Computed values

Q: What does r²SCAN+D3(BJ) give for CdHOF in No. 31?
A: The mean electronic dielectric constant ε∞ is 2.889 and the n_avg (long-wavelength limit, mean over directions) is 1.700.

Q: What does DFT-PBEsol give for YAgTe2 in No. 10 (remark: doubtful)?
A: The mean electronic dielectric constant ε∞ is 11.34 and the n_avg (long-wavelength limit, mean over directions) is 3.367.

Q: What does DFT (LDA) give for Sr3BrCl5 in No. 38?
A: The mean electronic dielectric constant ε∞ is 3.331 and the n_avg (long-wavelength limit, mean over directions) is 1.825.

Q: What does EV93 give for RbH2I in No. 59 (at the lattice parameters of CsH2I)?
A: The mean electronic dielectric constant ε∞ is 2.427 and the n_avg (long-wavelength limit, mean over directions) is 1.558.

Q: What does DFT-r2SCAN give for K2PbHgCl6 in R3?
A: The mean electronic dielectric constant ε∞ is 3.505 and the n_avg (long-wavelength limit, mean over directions) is 1.872.

Q: What does r²SCAN+D4 give for AsP3 in R3?
A: The mean electronic dielectric constant ε∞ is 14.93 and the n_avg (long-wavelength limit, mean over directions) is 3.864.

Task: estimate the DFT (LDA) result for CsKNb2O6 in No. 160.
Answer: mean electronic dielectric constant ε∞ 5.050, n_avg (long-wavelength limit, mean over directions) 2.247 and linear birefringence (e-ray index minus o-ray index) -0.177

Q: What does DFT-PBEsol give for CaZnC2N4 in No. 166 (m/n superlattice, m = 1, n = 1)?
A: The mean electronic dielectric constant ε∞ is 4.145, the n_avg (long-wavelength limit, mean over directions) is 2.036 and the linear birefringence (e-ray index minus o-ray index) is 0.663.

Q: What does r²SCAN+D3(BJ)-ATM give for SiGeO4 in No. 30?
A: The mean electronic dielectric constant ε∞ is 3.669 and the n_avg (long-wavelength limit, mean over directions) is 1.915.

Task: estimate the AK13 result for NaAgZnSiTe4 in No. 82.
Answer: mean electronic dielectric constant ε∞ 6.223 and n_avg (long-wavelength limit, mean over directions) 2.495

Task: estimate the DFT-PBEsol result for BiSbO3 in No. 33.
Answer: mean electronic dielectric constant ε∞ 5.700 and n_avg (long-wavelength limit, mean over directions) 2.387

Task: estimate the DFT-r2SCAN result for Cs2ZrBr6 (cesium zirconium bromide) in No. 164.
Answer: mean electronic dielectric constant ε∞ 3.302, n_avg (long-wavelength limit, mean over directions) 1.817 and linear birefringence (e-ray index minus o-ray index) -0.026

Q: What does DFT-PBEsol give for Zn6SeTe5 in No. 115 (remark: doubtful)?
A: The mean electronic dielectric constant ε∞ is 8.893, the Tr(κL)/3 at 300 K is 12.78 W/(m K), the lattice contribution to the thermal conductivity normal to the c axis at 300 K is 13.51 W/(m K), the lattice thermal conductivity in the c direction at 300 K is 11.32 W/(m K), the lattice thermal conductivity (κxx + κyy + κzz)/3 at 300 K with one isotope per element is 13.19 W/(m K) and the n_avg (long-wavelength limit, mean over directions) is 2.982.

Task: estimate the DFT-PBEsol result for La2Sc3In2N7 in No. 160 (remark: doubtful).
Answer: mean electronic dielectric constant ε∞ 11.37 and n_avg (long-wavelength limit, mean over directions) 3.372

Task: estimate the DFT-r2SCAN result for Sc4S7O in Cm.
Answer: mean electronic dielectric constant ε∞ 7.753 and n_avg (long-wavelength limit, mean over directions) 2.784

Task: estimate the DFT-PBEsol result for Cd2HgBeS4 in No. 25 (remark: doubtful).
Answer: mean electronic dielectric constant ε∞ 7.043 and n_avg (long-wavelength limit, mean over directions) 2.654

Task: estimate the DFT-PBEsol result for Zn2GeSe4 in No. 121.
Answer: mean electronic dielectric constant ε∞ 8.050 and n_avg (long-wavelength limit, mean over directions) 2.837

Task: estimate the DFT-PBEsol result for Y2TeSeF2 in C2/m (remark: doubtful).
Answer: mean electronic dielectric constant ε∞ 7.011 and n_avg (long-wavelength limit, mean over directions) 2.648

Task: estimate the AM05 result for Ca3Ga2O6 in No. 139.
Answer: mean electronic dielectric constant ε∞ 4.041, n_avg (long-wavelength limit, mean over directions) 2.010 and linear birefringence (e-ray index minus o-ray index) -0.058

Task: estimate the DFT-r2SCAN result for KRbAsOF5 in Imm2.
Answer: mean electronic dielectric constant ε∞ 2.037 and n_avg (long-wavelength limit, mean over directions) 1.427

Q: What does DFT-PBEsol give for Cs2LiSb in F-43m (remark: doubtful)?
A: The mean electronic dielectric constant ε∞ is 8.896 and the n_avg (long-wavelength limit, mean over directions) is 2.983.

Task: estimate the DFT-PBEsol result for Rb2Na2SeTe in P4mm.
Answer: mean electronic dielectric constant ε∞ 4.191, n_avg (long-wavelength limit, mean over directions) 2.047 and linear birefringence (e-ray index minus o-ray index) -0.018

Q: What does DFT-PBEsol give for KNaLi2Be4P4 in No. 12?
A: The mean electronic dielectric constant ε∞ is 8.343 and the n_avg (long-wavelength limit, mean over directions) is 2.888.

Q: What does DFT (LDA) give for MgTe (magnesium telluride) in No. 136 (at p = 1.5 GPa)?
A: The mean electronic dielectric constant ε∞ is 5.441, the n_avg (long-wavelength limit, mean over directions) is 2.333 and the linear birefringence (e-ray index minus o-ray index) is 0.002.